Calculated properties

GaAgZr₂ (Pmm2) was studied in LDA, where its cell volume per atom equals 18.3 Å3/atom.
ordered Na₀.₂₅K₀.₇₅Br (Cmmm) was studied in LAK, where its cell volume per atom equals 33.0 Å3/atom.
Within rVV10, cubic perovskite SrFeO3 (Pm-3m) (+1.5% biaxial strain in the (110) plane) is found to have a cell volume per atom of 11.7 Å3/atom.
Within PBEsol, Sr2HfSe4 (I4/mmm) is found to have a cell volume per atom of 28.6 Å3/atom.